As3 Br1 Ca6 Cl2 (P31m); MS2; energy of mixing from Ca2AsCl and Ca2AsBr in the P3m1 structure 2.064 meV/atom